First-principles data

Q: What does PBEsol on r2SCAN geometries give for substitutional silver on an tantalum site in a-Ru37Ta37N26 (average over sites) (remark: not checked against measurements; a learned potential made the glass; only 2 sites gave a value; sites were chosen for an easy hop of the host's atom)?
A: The barrier to hop into a neighbouring Ta vacancy is 0.25 eV.

Task: estimate the r2SCAN meta-GGA result for C54 TiSi2(001) with 15.9 O atoms per nm², deposited at random and annealed (mean of 2 samples, 157 Å² surface cell, with a the shortest axis and c the longest) (remark: not checked against measurements; the bare face reconstructs in this cell).
Answer: fraction of reflected electrons that keep their in-plane wavevector 0.37 and fraction of electrons reflected into another band 0.51

Q: What does r2SCAN+rVV10 give for the reaction B (adatom) + Si (top layer) → B (top layer) + Si (adatom) (an adatom's exchange into the top layer) on clean (2×1)-reconstructed Si0.5Ge0.5(001) under −2.0% epitaxial strain, matched to Si (A = 2.36 nm² per surface cell) (remark: one random arrangement of the alloy)?
A: The zero-point correction to the activation barrier is -0.04 eV and the zero-point correction to the reaction energy is 0.00 eV.

Q: What does scalar-relativistic r2SCAN give for an isolated neutral Be–Se atom pair (lowest-energy state found, ratio of the interatomic potential to the unscreened nuclear repulsion) (remark: not checked against measurements)?
A: The screening function (0.8 Å apart) is 0.0277, the screening function (0.9 Å apart) is 0.0204, the screening function (1 Å apart) is 0.0148, the screening function (1.1 Å apart) is 0.0102, the screening function (1.2 Å apart) is 0.00647 and the screening function (1.3 Å apart) is 0.00346.

Q: What does scalar-relativistic r2SCAN give for an isolated neutral Na–Sb atom pair (energetically most favorable electronic state identified)?
A: The highest occupied orbital energy (0.5 Å apart) is -5.07 eV, the highest occupied orbital energy (0.6 Å apart) is -4.92 eV, the highest occupied orbital energy (0.7 Å apart) is -5.14 eV, the highest occupied orbital energy (0.8 Å apart) is -5.35 eV, the highest occupied orbital energy (0.9 Å apart) is -5.65 eV and the highest occupied orbital energy (1 Å apart) is -5.19 eV.

Task: estimate the ωB97X-D3(BJ) result for the transition state for the gas-phase ligand-exchange reaction AlH(CH3)2 + SiH2Cl2 → AlH(CH3)Cl + SiH2ClCH3 (via the spin-singlet route).
Answer: Al-C distance (breaking bond) 2.13 Å, Al-C Mayer bond order (breaking bond) 0.51, Si-Cl distance (breaking bond) 2.34 Å, Si-Cl Mayer bond order (breaking bond) 0.62, Al-Cl distance (forming bond) 2.24 Å and Al-Cl Mayer bond order (forming bond) 0.69

Task: estimate the LDA on r2SCAN+rVV10 geometries result for a polar o-phase (Pca21) Hf0.5Zr0.5O2 (001) film with 6 layers of metal ions and vacuum on both sides (polar axis c, Hf and Zr in alternate planes, 1×2 cell, with 2 × (OH⁻ added on the positive face and H⁺ added on the negative face), doped with 1 Ge for Hf per 53 Å² cell, dopants in the middle layers) (remark: not checked against measurements).
Answer: solution energy (taking up rutile GeO2 and giving off monoclinic HfO2) 0.774 eV per Ge

Q: What does r2SCAN meta-GGA give for an O atom (bonded to 1 In, 1 Ga and 2 Zn; 2.82 Å from the defect) at an O vacancy holding one H (charge -1; as H on metal; the missing O was bonded to 2 In, 1 Ga and 1 Zn; nearest metals Zn at 1.8 Å, In at 1.8 Å, Zn at 2.5 Å, In at 2.7 Å and In at 3.5 Å) in amorphous phase of In-Ga-Zn-O with 4:1:1 cation stoichiometry (remark: such values missed their lab check; a learned potential made the glass; it may ionize in a larger cell; metals trap two of the electrons, and in HSE06 such forms are almost never as stable as charge +1)?
A: The quadrupole coupling C_Q of ¹⁷O is 3.52 MHz and the field-gradient asymmetry η is 0.16.

Task: estimate the r2SCAN-D4//PBE0-D3(BJ) result for the gas-phase reaction W(OiPr)5 → WH(OiPr)4 + Me2CO (remark: not checked against measurements).
Answer: reaction enthalpy at 298 K 166.3 kJ/mol

Q: What does harmonic transition-state theory on rev-vdW-DF2 give for the reaction SiN(CH3)2* → N(CH3)2* + Si* on Si-terminated MnP-type RhSi(011) (axes b < a < c) (remark: this method missed its lab check on barriers)?
A: The log10 of the forward rate constant in s⁻¹ (200 °C) is 12.0, the log10 of the forward rate constant in s⁻¹ (300 °C) is 12.2, the log10 of the forward rate constant in s⁻¹ (400 °C) is 12.4 and the log10 of the backward rate constant in s⁻¹ (300 °C, per site at unit coverages) is 10.2.

Q: What does r2SCAN ΔSCF on r2SCAN+rVV10 geometries give for a C atom (in a molecule with no bond to the surface; bonded to 3 H and C) of intact adsorbed acetic acid on α-cristobalite SiO2 (101) with silanol number αOH = 4.9 nm⁻² (single silanols) (0.61 nm⁻² coverage) (remark: its lab check passed, but had no case like this)?
A: The core-level C 1s binding energy (from the vacuum level of the adsorbate-free surface, calibrated to one measured line) is 291.46 eV.

Q: What does r2SCAN with semicore states give for an O atom (bonded to 2 Ga and 1 Zn at 1.84 to 1.95 Å) in amorphous Ga-Zn oxide (Ga:Zn = 1:2) (defect-free, quenched sample 1) (remark: such values missed their lab check; a learned potential made the glass)?
A: The quadrupole coupling C_Q of ¹⁷O is 4.86 MHz.

Q: What does r2SCAN on r2SCAN+rVV10 geometries give for a Cl atom (bonded to Ga of the surface) of reacted Si2Cl6 (split into Cl5Si2 (on O and Zn) and Cl (on Ga)) on bare, unpassivated amorphous InGaZnO4 (0.86 nm⁻² coverage) (remark: one small patch, and a learned potential made the glass; other products may be lower)?
A: The Bader charge of Cl (ground state) is -0.58 e, the Bader charge of Cl (with the core hole, counting its charge) is 0.12 e and the adsorbate's gain of Bader electrons with the core hole (which overstates the charge transfer) is 0.26.

Q: What does HSE06+D3(BJ)//r2SCAN+rVV10 give for a 6-atom Mo cluster on bare β-Si3N4(0001) (lowest form found, unreacted with the surface) (remark: the same calculation in r2SCAN+rVV10 missed its lab check; the program warned about an electronic state; the surface is metastable, as it has a lower form; the flat form isn't level)?
A: The binding energy per atom against isolated adatoms (positive if bound) is -0.32 eV, the binding energy per atom against free atoms (positive if bound) is 4.93 eV and the energy to split into adsorbed clusters of 4 and 2 atoms is -1.21 eV.

Task: estimate the r2SCAN + a Boltzmann size-effect model result for LiIrGa2 (space group Fm-3m) ((110) top surface, current in that plane and perpendicular to [1-10], single crystal with fully diffuse surfaces) (remark: not checked against measurements; its bulk resistivity comes from a calculation that missed its lab check).
Answer: thin-film resistivity at 295 K (5 nm thick) 26.2 μΩ cm, thin-film resistivity at 295 K (10 nm thick) 21.9 μΩ cm and thin-film resistivity at 295 K (20 nm thick) 19.6 μΩ cm

Q: What does optB88-vdW on rev-vdW-DF2 geometries give for an ordered monolayer of the phosphonic acid C11H25O3P (R-PO(OH)2 → RPO3H* + ½ H2, R = undecyl) on bare Co(0001) substrate (areal density 3.17 nm⁻², 1-molecule supercell) (remark: this kind of calculation missed its lab check; such changes were mostly too negative; noisy by about 0.05 eV)?
A: The change in work function on coating is -0.97 eV.